First-principles data

At the transition-state theory on r2SCAN+rVV10 level, the reaction HfCl4 → HfCl3* + Cl* at a full inhibitor layer of FC6H4NH2 (bound by FC6H4NH2 → C6H5NF* + ½ H2; 5.4 per nm²), less one molecule per cell, on Cu (111), bare (A = 1.48 nm², P = 10 Pa) (remark: not checked against measurements; the inhibitors move aside, over an unknown barrier; the product can fall back, so it assumes a further step that takes 1 s; the top may be a constrained point on the way into the layer; with estimated vibrations) shows a log10 of the net rate per site in s⁻¹, ignoring competing reactions (150 °C) of -15.2, a log10 of the net rate per site in s⁻¹, ignoring competing reactions (250 °C) of -14.6 and a log10 of the net rate per site in s⁻¹, ignoring competing reactions (350 °C) of -14.2.
According to transition-state theory on ωB97M-V//r2SCAN+rVV10, tricarbonyl(trimethylenemethane)ruthenium adsorbed on a full inhibitor layer of butanethiol (bound by BuSH + F* → C4H9S* + HF; 4.2 per nm²), less one molecule per cell, on amorphous HfO2 with 6.7 F per nm² (1.19 nm² cell, gas at 10 Pa) (remark: not checked against measurements; one patch of a glass that a learned potential made; the slab has a lower form; with estimated vibrations) has a log10 of the equilibrium fractional coverage by the intact molecule, ignoring reactions (250 °C) of -6.2.
At the transition-state theory on rev-vdW-DF2//r2SCAN+rVV10 level, the reaction Mo(cht)(CO)3 → Mo(cht)(CO)2* + CO* (and then CO leaves to the gas; Mo(cht)(CO)3 = tricarbonyl(cycloheptatriene)molybdenum) at a full inhibitor layer of pyridine (bound by pyridine → C5H4N* + ½ H2; 4.5 per nm²), less one molecule per cell, on bare TiN(100) slab (A = 1.78 nm², P = 10 Pa) (remark: not checked against measurements; a spectator ligand has slipped on or left its metal; an unconfirmed saddle; its electronic state is in doubt; with estimated vibrations) shows a log10 of the net rate per site in s⁻¹, ignoring competing reactions (150 °C) of -20.8, a log10 of the net rate per site in s⁻¹, ignoring competing reactions (250 °C) of -17.5 and a log10 of the net rate per site in s⁻¹, ignoring competing reactions (350 °C) of -15.1.
At the rev-vdW-DF2//r2SCAN+rVV10 level, tricarbonyl(trimethylenemethane)ruthenium adsorbed on a full inhibitor layer of butanethiol (bound by BuSH + NH2* → C4H9S* + NH3; 3.4 per nm²) on NH$_2$- and H-passivated Si(100)-(2×1) with one of each on every dimer and the NH$_2$ groups lined up on a single side of the row (surface cell area 1.18 nm²) (remark: not checked against measurements) shows a molecular adsorption energy (negative if bound) of -0.41 eV.
At the rev-vdW-DF2//r2SCAN+rVV10 level, the reaction O-[C3H9Si]* + AlH3(NMe3) → O-AlH2(NMe3)* + [C3H9Si]H (AlH3(NMe3) = trihydrido(trimethylamine)aluminium) at a full inhibitor layer of (dimethylamino)trimethylsilane (bound by SiMe3(NMe2) + H* → SiC3H9* + C2H7N; 2.8 per nm²), less one molecule per cell, on non-crystalline SiO$_2$ with 4.1 surface OH groups per square nanometer (surface cell area 1.45 nm²) (remark: not checked against measurements; from a constrained structure, not a true saddle; one patch of a glass that a learned potential made; the slab has a lower form) shows a transition-state energy (relative to the separated reactants) of 0.50 eV and an activation barrier (from the adsorbed state) of 1.10 eV.
At the r2SCAN+rVV10 level, the reaction WCl5 → WCl4* + Cl* at a full inhibitor layer of butanethiol (bound by BuSH → C4H9S* + ½ H2; 6.1 per nm²) on W (110), bare (surface cell area 1.48 nm²) (remark: not checked against measurements; the inhibitors move aside, over an unknown barrier; the top may be a constrained point on the way into the layer) shows a transition-state energy (relative to the separated reactants) of 1.91 eV.
According to transition-state theory on rev-vdW-DF2//r2SCAN+rVV10, the reaction O-H* + MoOCl4 → O-MoOCl3* + HCl on non-crystalline InGaZnO$_4$ with 6.9 surface OH groups per square nanometer (A = 1.16 nm², P = 10 Pa) (remark: this method missed its lab check on sticking probabilities; a higher saddle may lie on the way; an unconfirmed saddle; from a constrained structure, not a true saddle; includes a rearrangement of the surface; one patch of a glass that a learned potential made; the adsorbed molecule has a nearly broken bond; the slab has a lower form; with estimated vibrations) has a Arrhenius activation energy of the reaction from the adsorbed state (250 °C) of 1.53 eV and a log10 of the rate constant of the reaction from the adsorbed state in s⁻¹ (250 °C) of -1.2.
At the transition-state theory on optB88-vdW//r2SCAN+rVV10 level, the reaction O-H* + Si(nPr)Cl3 → O-Si(nPr)Cl2* + HCl (Si(nPr)Cl3 = trichloro(propyl)silane) on non-crystalline Al$_2$O$_3$ with 7.2 surface OH groups per square nanometer (A = 1.11 nm², P = 10 Pa) (remark: r2SCAN+rVV10 missed its lab check on sticking probabilities; a lower path may exist; an adduct forms first, over the path's highest saddle; one patch of a glass that a learned potential made; other bonds change too; the slab has a lower form) shows a log10 of the reaction probability per collision (250 °C) of -0.8.